Calculated properties

Calculations on the attack of HF2⁻, accompanied by NH4⁺, that cleaves the Si–O bond of Si(OSiH3)(OH)F-OSiH3 (a molecular model of SiO2) in water (microsolvated by 3 additional H2O, c(preassociated etchant) = 1 mol/L, associative path) with r²SCAN-D4/SMD//B3LYP-D4 (remark: this method missed its lab check) yield an overall free-energy barrier ΔG‡ (25 °C, largest climb from the reactants or any earlier minimum) of 35.6 kJ mol⁻¹ and a common logarithm of the transition-state theory (TST) rate per bond per second with 1 molar pre-associated etchant at 25 °C of 6.6.